Task: estimate the DFT-LDA result for melilite-type Y$_2$Be$_2$SiO$_7$.
Answer: E$_{form}$ -3.5 eV/atom

Q: What does vdW-DF3-opt2 give for trigonal CdAl$_2$Te$_4$ [P3m1]?
A: The E$_{form}$ is -0.3 eV/atom.

Task: estimate the r2SCAN meta-GGA result for monoclinic InHf$_2$SbO$_8$ [C2/c].
Answer: E$_{form}$ -2.7 eV/atom

Task: estimate the r2SCAN+rVV10 result for rhombohedral Rh$_3$PbB$_2$ [R$\bar{3}$m].
Answer: E$_{form}$ -0.3 eV/atom

Q: What does r2SCAN meta-GGA give for tetragonal Li$_2$BaCaH$_6$ [P4/mmm]?
A: The E$_{form}$ is -0.6 eV/atom.

Q: What does DFT (PBEsol) give for TbNi2B5C [Amm2]?
A: The E$_{form}$ is -0.4 eV/atom.

Task: estimate the r2SCAN meta-GGA result for Re3Pd [P63/mmc] (no spin).
Answer: E$_{form}$ -0.1 eV/atom

Q: What does r2SCAN meta-GGA give for hexagonal K$_2$SiF$_6$?
A: The E$_{form}$ is -3.4 eV/atom.
As measured, K2SiF6 (Fm-3m) has a formation enthalpy of -2956 kJ/mol (298 K).